{"compound": "wurtzite AlP", "system": "-3.6% biaxial strain in the (11-20) plane, other dimensions held", "method": "LDA", "lowest ω_opt(Γ) (< 0 if imaginary) [cm^-1]": 79.75}
{"compound": "SrMg2CdH8", "space_group": "P-3m1", "method": "PET-OMat-S (machine-learned potential)", "lowest ω_opt(Γ) (< 0 if imaginary) [cm^-1]": -558.4}